Simulation summary

formula  symmetry  theory  lowest zone-center optical phonon frequency (negative if imaginary) [cm⁻¹]
Sn3GeS2Se6  P-3m1  PET-OMat-S+D3(BJ) (machine-learned potential)  14.56